Simulation summary

## NbRuCN (P3m1)
MACE-MPA-0 (machine-learned potential) results
volume: 11.1 Å³ per atom